1. Ag5Pb2O6 [P-31m]: PBE average DOS within approximately ±0.4 eV of the Fermi level 0.115 states/eV per atom
2. Cu4BiAs3S4 [Pm]: LDA average DOS within approximately ±0.4 eV of the Fermi level 0.132 states/eV per atom
3. TaW$_{3}$S$_{6}$Te$_{2}$ [P3m1], Sb atom occupying a Te lattice site ($\mathrm{Sb_{Te}}$) (next to 3 W), 25% Sb: rev-vdW-DF2 (remark: doubtful) average DOS within approximately ±0.4 eV of the Fermi level 0.313 states/eV per atom
4. zirconium tribromide (ZrBr$_{3}$) [P6$_{3}$/mcm], neutral B in an interstitial position ($\mathrm{B_{i}}$), 24-atom cell: LDA average DOS within approximately ±0.4 eV of the Fermi level 0.275 states/eV per atom
5. Pb2HfNbO6 [P4/mmm, no. 123]: TPSS (remark: doubtful) average DOS within approximately ±0.4 eV of the Fermi level 0.293 states/eV per atom
6. GeBiSbSe$_{4}$, free-standing 2D crystal: PBEsol average DOS within approximately ±0.4 eV of the Fermi level 0.147 states/eV per atom
7. Sn3Ge8C [Pm], neutral C interstitial, 24-atom cell: LDA average DOS within approximately ±0.4 eV of the Fermi level 0.197 states/eV per atom
8. La$_{3}$Sn$_{7}$ [Cmmm], In atom occupying a Sn lattice site ($\mathrm{In_{Sn}}$) (site 2 of 4), 14.3% In: LAK average DOS within approximately ±0.4 eV of the Fermi level 0.510 states/eV per atom
9. PtPd$_{3}$Ge$_{2}$Si$_{2}$ [Pm], Pb atom occupying a Ge lattice site ($\mathrm{Pb_{Ge}}$) (site 1 of 2), 25% Pb: LDA average DOS within approximately ±0.4 eV of the Fermi level 0.275 states/eV per atom
10. nickel disilicide (NiSi$_{2}$) [Fm$\bar{3}$m], Mn atom occupying a Ni lattice site ($\mathrm{Mn_{Ni}}$), 1 in 8: LDA average DOS within approximately ±0.4 eV of the Fermi level 0.234 states/eV per atom
11. Ba$_{2}$SbVO$_{6}$ [Pm]: r2SCAN average DOS within approximately ±0.4 eV of the Fermi level 0.121 states/eV per atom, spin polarisation in the vicinity of the Fermi level 63.82 %, maximum atom-resolved spin moment 0.448 μ_B
12. Si5C4Ge [Cm], neutral H interstitial, 30-atom cell: r²SCAN+SOC average DOS within approximately ±0.4 eV of the Fermi level 0.048 states/eV per atom
13. TaNb3C4 [C2/m], H substituting for C (next to 4 Nb and 2 Ta), 6.25% H: PBEsol average DOS within approximately ±0.4 eV of the Fermi level 0.361 states/eV per atom
14. PdPtGe [Pm], Zn atom occupying a Pd lattice site ($\mathrm{Zn_{Pd}}$) (site 1 of 3), 11.1% Zn: PBEsol average DOS within approximately ±0.4 eV of the Fermi level 0.186 states/eV per atom
15. Ti$_{7}$C$_{3}$N$_{4}$ [R3m]: PBEsol average DOS within approximately ±0.4 eV of the Fermi level 0.313 states/eV per atom
16. MnCo [Pm$\bar{3}$m], Cu atom occupying a Co lattice site ($\mathrm{Cu_{Co}}$), 1 in 16: PBEsol average DOS within approximately ±0.4 eV of the Fermi level 0.941 states/eV per atom, spin polarisation in the vicinity of the Fermi level 61.36 %, cell spin magnetic moment 63.07 μ_B, maximum atom-resolved spin moment 2.754 μ_B
17. In$_{4}$NSb$_{3}$ [P$\bar{4}$m2]: PBE average DOS within approximately ±0.4 eV of the Fermi level 0.227 states/eV per atom
18. HfZrTa$_{4}$Nb$_{6}$N$_{12}$ [Cm]: PBEsol average DOS within approximately ±0.4 eV of the Fermi level 0.275 states/eV per atom, mixing energy relative to HfTa$_{2}$Nb$_{3}$N$_{6}$ and ZrTa$_{2}$Nb$_{3}$N$_{6}$ in the Pm structure 0.008 meV per atom
19. NaScHgCd [P4mm], neutral antisite Sc on the Cd sublattice ($\mathrm{Sc_{Cd}}$), 32-atom cell: PBEsol average DOS within approximately ±0.4 eV of the Fermi level 0.753 states/eV per atom
20. AlB2-type niobium diboride [P6/mmm], neutral N in an interstitial position ($\mathrm{N_{i}}$), 24-atom cell: PBEsol average DOS within approximately ±0.4 eV of the Fermi level 0.310 states/eV per atom
21. HfZr$_{2}$TiSi$_{4}$ [Pm], Mo atom occupying a Zr lattice site ($\mathrm{Mo_{Zr}}$) (site 1 of 2), 1 in 8: PBE average DOS within approximately ±0.4 eV of the Fermi level 0.388 states/eV per atom
22. Ag$_{3}$Zn$_{3}$CdSn [Pmm2]: r2SCAN average DOS within approximately ±0.4 eV of the Fermi level 0.283 states/eV per atom
23. ScTaSe2Te2 [P3m1, no. 156]: PW91 average DOS within approximately ±0.4 eV of the Fermi level 0.542 states/eV per atom
24. TaWMoP$_{3}$ [Amm2], C atom occupying a P lattice site ($\mathrm{C_{P}}$) (next to 4 Mo and 2 W), 6.67% C: r²SCAN+rVV10 average DOS within approximately ±0.4 eV of the Fermi level 0.390 states/eV per atom
25. WTiCAl [R3m]: PBE average DOS within approximately ±0.4 eV of the Fermi level 0.596 states/eV per atom
26. YTh$_{3}$P$_{8}$ [Pm], Cl atom occupying a P lattice site ($\mathrm{Cl_{P}}$) (site 7 of 8), 1 in 16: r2SCAN average DOS within approximately ±0.4 eV of the Fermi level 0.147 states/eV per atom
27. Si$_{11}$PC$_{4}$ [Imm2]: PBE average DOS within approximately ±0.4 eV of the Fermi level 0.152 states/eV per atom
28. Al [Fm-3m], neutral C interstitial, 36-atom cell: PBE average DOS within approximately ±0.4 eV of the Fermi level 0.405 states/eV per atom
29. NiAs-type chromium monotelluride: r2SCAN average DOS within approximately ±0.4 eV of the Fermi level 0.452 states/eV per atom, spin polarisation in the vicinity of the Fermi level 53.79 %, maximum atom-resolved spin moment 3.673 μ_B; vs lab value: ordered moment 2.45 μB (NiAs type, for Cr)
30. SnGe [Imm2], As atom occupying a Ge lattice site ($\mathrm{As_{Ge}}$) (site 3 of 5), 1 in 15: r²SCAN+rVV10 average DOS within approximately ±0.4 eV of the Fermi level 0.132 states/eV per atom
31. Rh$_{3}$Te$_{2}$ [Cmcm], Br atom occupying a Te lattice site ($\mathrm{Br_{Te}}$) (7-fold site), 25% Br: PBE average DOS within approximately ±0.4 eV of the Fermi level 0.717 states/eV per atom
32. ThWB4 [Cmmm], Mo substituting for W, 1 in 4: PBEsol average DOS within approximately ±0.4 eV of the Fermi level 0.320 states/eV per atom